DFT results

At the r²SCAN+SOC level, Zn at the Mo position in γ-MoC (P-6m2) (substituted fraction x = 1/18) shows a substitution energy of 4.2 eV.
At the TPSS level, a neutral Ge vacancy defect in hafnium cobalt germanide (HfCoGe) (P4/nmm) (simulation box of 24 atoms) shows a density of states within about 0.4 eV of the Fermi level of 0.670 states/eV per atom.
According to r2SCAN, a two-dimensional (2D) nanosheet of lutetium tin chloride (Lu2SnCl2) (P-3m1) (2 layers thick) has a density of states within about 0.2 eV of the Fermi level of 0.176 states/eV per atom.
According to rVV10, MnTa2F12 (P-1) has a computed band gap of 2.5 eV.
According to TASK, the (010) surface of Zr-Co-Ni compound Zr2CoNi (P21/m) (4.0 Å thin film) has a computed band gap of 0.0 eV.
At the r2SCAN level, a (100)-oriented slab of Ba-Pt-Au-Bi compound BaPtAuBi2 (≈10-Å-thick layer with the outermost Bi substituted by Sb, indices in the ordered crystal's lattice basis) shows a work function of 3.7 eV.
At the HSE06 level, Hf2CSe MAX phase (remark: doubtful: it includes the strain energy of another functional's geometry) shows an energy of formation of -1.3 eV per atom.
According to r2SCAN, the Ru-Ir-Co compound Ru2IrCo (P-6m2) has a net moment of 0.4 μB per atom.
According to r2SCAN, a neutral Sb vacancy defect (11-fold site) in cesium antimonide (Cs2Sb) (Pnma) (simulation box of 48 atoms) (remark: doubtful: the result may have an error that comes from the set-up or the analysis) has a largest spin moment on one atom of 0.062 μB.
At the vdW-DF3-opt2 level, Sb at the Si position in lanthanum gallium silicide (LaGa2Si2) (P-3m1) (substituted fraction x = 1/18) shows a density of states within about 0.4 eV of the Fermi level of 0.398 states/eV per atom.
At the r²SCAN-L level, Au at the Pt position (next to 11 Pt and 1 Ti) in Ti-Pt compound TiPt8 (I4/mmm) (4.17% Au doping) shows a density of states within about 0.4 eV of the Fermi level of 0.839 states/eV per atom.
At the vdW-DF-cx level, the (001) surface of hafnium tantalum silicide (HfTaSi) (I4/mmm) (14.5 Å thin film) shows a surface energy of 2.3 J/m².